{"formula": "monoclinic HfO2", "sg": "P21/c", "case": "Nb on Hf's site next to a vacancy of O, on the O site with 4 Hf neighbours at a mean 2.20 Å, net spin 0 μB at charge +1 and 1 μB at charge 0", "xc": "r²SCAN", "mass-weighted structural difference ΔQ = (Σ mi ΔR_i²)^½ between charge states +1 and 0 [amu^½ Å]": 1.81, "largest single-atom relaxation between charge states +1 and 0 [Å]": 0.11}